Simulation summary

Ir5InGa4 (P4/mmm); DFT (r2SCAN); states at the Fermi level per eV per atom of its element (Ir 5d): 0.39; states at the Fermi level per eV per atom of its element (In 5s): 0.022; states at the Fermi level per eV per atom of its element (In 5p): 0.12; states at the Fermi level per eV per atom of its element (Ga 4s): 0.034; states at the Fermi level per eV per atom of its element (Ga 4p): 0.086
SnIrSc2 (P4/mmm, no. 123); DFT (r2SCAN); states at the Fermi level per eV per atom of its element (Sc 3d): 0.76; states at the Fermi level per eV per atom of its element (Ir 5d): 0.16; states at the Fermi level per eV per atom of its element (Sn 5s): 0.045; states at the Fermi level per eV per atom of its element (Sn 5p): 0.25
CuBaSb2Te4 (Cmcm, no. 63); r²SCAN+rVV10; states at the Fermi level per eV per atom of its element (Ba 5d): 0.085; states at the Fermi level per eV per atom of its element (Cu 3d): 0.013; states at the Fermi level per eV per atom of its element (Sb 5s): 0.010; states at the Fermi level per eV per atom of its element (Sb 5p): 0.43; states at the Fermi level per eV per atom of its element (Te 5s): 0.016; states at the Fermi level per eV per atom of its element (Te 5p): 0.099
Mo5B2As (I4/mcm, no. 140); DFT (r2SCAN); states at the Fermi level per eV per atom of its element (Mo 4d): 0.92; states at the Fermi level per eV per atom of its element (B 2p): 0.092; states at the Fermi level per eV per atom of its element (As 4s): 0.027; states at the Fermi level per eV per atom of its element (As 4p): 0.086
Hf6C4P (Cmcm, no. 63); DFT (r2SCAN); states at the Fermi level per eV per atom of its element (Hf 5d): 0.25; states at the Fermi level per eV per atom of its element (C 2p): 0.049; states at the Fermi level per eV per atom of its element (P 3p): 0.036
MAX-phase V2GeC; DFT (r2SCAN); states at the Fermi level per eV per atom of its element (V 3d): 1.06; states at the Fermi level per eV per atom of its element (Ge 4s): 0.045; states at the Fermi level per eV per atom of its element (Ge 4p): 0.20; states at the Fermi level per eV per atom of its element (C 2p): 0.071
Pd4CaSr2As3 (P-4m2, no. 115); DFT (r2SCAN); states at the Fermi level per eV per atom of its element (Sr 4d): 0.29; states at the Fermi level per eV per atom of its element (Ca 3d): 0.16; states at the Fermi level per eV per atom of its element (Pd 4d): 0.40; states at the Fermi level per eV per atom of its element (As 4s): 0.039; states at the Fermi level per eV per atom of its element (As 4p): 0.58
In5Au2Zr4 (P2/m, no. 10); DFT (r2SCAN); states at the Fermi level per eV per atom of its element (Zr 4d): 0.92; states at the Fermi level per eV per atom of its element (Au 5d): 0.10; states at the Fermi level per eV per atom of its element (In 5s): 0.021; states at the Fermi level per eV per atom of its element (In 5p): 0.21
AlTaSc (P4/nmm, no. 129); DFT (r2SCAN); states at the Fermi level per eV per atom of its element (Sc 3d): 0.61; states at the Fermi level per eV per atom of its element (Ta 5d): 0.56; states at the Fermi level per eV per atom of its element (Al 3p): 0.25
Ta6W (C2/m); DFT (r2SCAN); states at the Fermi level per eV per atom of its element (Ta 5d): 0.92; states at the Fermi level per eV per atom of its element (W 5d): 0.64
La2Pd4SnSi3 (P-4m2); DFT (r2SCAN); states at the Fermi level per eV per atom of its element (La 5d): 0.82; states at the Fermi level per eV per atom of its element (La 4f): 0.096; states at the Fermi level per eV per atom of its element (Pd 4d): 0.30; states at the Fermi level per eV per atom of its element (Sn 5s): 0.078; states at the Fermi level per eV per atom of its element (Sn 5p): 0.33; states at the Fermi level per eV per atom of its element (Si 3p): 0.54
CoFe6Ge (P4/mmm, no. 123); DFT (r2SCAN); states at the Fermi level per eV per atom of its element (Fe 3d): 0.58; states at the Fermi level per eV per atom of its element (Co 3d): 0.16; states at the Fermi level per eV per atom of its element (Ge 4s): 0.051; states at the Fermi level per eV per atom of its element (Ge 4p): 0.24
CuSrSi3 (I4mm, no. 107); DFT (r2SCAN); states at the Fermi level per eV per atom of its element (Sr 4d): 0.10; states at the Fermi level per eV per atom of its element (Cu 3d): 0.049; states at the Fermi level per eV per atom of its element (Si 3p): 0.18
InIr4B4 (P42/n, no. 86); DFT (r2SCAN); states at the Fermi level per eV per atom of its element (Ir 5d): 0.27; states at the Fermi level per eV per atom of its element (In 5s): 0.070; states at the Fermi level per eV per atom of its element (In 5p): 0.10; states at the Fermi level per eV per atom of its element (B 2p): 0.069
Er9Fe10Ge10 (Immm); DFT (r2SCAN); states at the Fermi level per eV per atom of its element (Er 5d): 0.47; states at the Fermi level per eV per atom of its element (Fe 3d): 0.71; states at the Fermi level per eV per atom of its element (Ge 4s): 0.014; states at the Fermi level per eV per atom of its element (Ge 4p): 0.17
Zn2Ir4FeZr (P4/mmm, no. 123); DFT (r2SCAN); states at the Fermi level per eV per atom of its element (Zr 4d): 0.13; states at the Fermi level per eV per atom of its element (Fe 3d): 0.12; states at the Fermi level per eV per atom of its element (Ir 5d): 0.25; states at the Fermi level per eV per atom of its element (Zn 3d): 0.007
Nb2Ni3Zn (Fmmm); DFT (r2SCAN); states at the Fermi level per eV per atom of its element (Nb 4d): 0.84; states at the Fermi level per eV per atom of its element (Ni 3d): 0.56; states at the Fermi level per eV per atom of its element (Zn 3d): 0.011
Bi2Sr6NS (Fm-3m, no. 225); r²SCAN+rVV10; states at the Fermi level per eV per atom of its element (Sr 4d): 0.38; states at the Fermi level per eV per atom of its element (Bi 6s): 0.068; states at the Fermi level per eV per atom of its element (Bi 6p): 0.046; states at the Fermi level per eV per atom of its element (N 2p): 0.010; states at the Fermi level per eV per atom of its element (S 3p): 0.007
AlNi9Y2 (Cmmm, no. 65); DFT (r2SCAN); states at the Fermi level per eV per atom of its element (Y 4d): 0.33; states at the Fermi level per eV per atom of its element (Ni 3d): 0.73; states at the Fermi level per eV per atom of its element (Al 3p): 0.28
SrRhO3 (Pnma); DFT (r2SCAN); states at the Fermi level per eV per atom of its element (Sr 4d): 0.047; states at the Fermi level per eV per atom of its element (Rh 4d): 1.09; states at the Fermi level per eV per atom of its element (O 2p): 0.29
UCe2Ca3As6 (C2/m, no. 12); r²SCAN+rVV10; states at the Fermi level per eV per atom of its element (Ca 3d): 0.013; states at the Fermi level per eV per atom of its element (Ce 5d): 0.015; states at the Fermi level per eV per atom of its element (Ce 4f): 5.22; states at the Fermi level per eV per atom of its element (U 6d): 0.012; states at the Fermi level per eV per atom of its element (U 5f): 0.055; states at the Fermi level per eV per atom of its element (As 4s): 0.00
WHoC2 (Pnma, no. 62); DFT (r2SCAN); states at the Fermi level per eV per atom of its element (Ho 5d): 0.27; states at the Fermi level per eV per atom of its element (W 5d): 0.48; states at the Fermi level per eV per atom of its element (C 2p): 0.15
CaLa3Au2 (Pmc21); DFT (r2SCAN); states at the Fermi level per eV per atom of its element (Ca 3d): 0.67; states at the Fermi level per eV per atom of its element (La 5d): 1.27; states at the Fermi level per eV per atom of its element (La 4f): 0.16; states at the Fermi level per eV per atom of its element (Au 5d): 0.078
Ni4CrSc (F-43m, no. 216); DFT (r2SCAN); states at the Fermi level per eV per atom of its element (Sc 3d): 0.42; states at the Fermi level per eV per atom of its element (Cr 3d): 0.62; states at the Fermi level per eV per atom of its element (Ni 3d): 0.73